crystal & symmetry & system & theory & hole mass by G0W0, in the lightest direction [mₑ] & hole mass by G0W0, in the heaviest direction [mₑ] & assured density-of-states mass of the holes by G0W0 [mₑ] & complexity factor of the holes by G0W0 & assured complexity factor of the holes by G0W0 \\
\hline
In$_{4}$Ba$_{2}$AsP$_{3}$ & P3m1 & start: r²SCAN, carriers: holes & G0W0@r2SCAN & 0.07 & 0.41 & 0.21 & 1.6 & 1.6 \\
CoPaGe & F$\bar{4}$3m & start: HSE06, carriers: holes & G0W0@HSE06 & 0.59 & 0.59 & 1.82 & 5.4 & 5.4 \\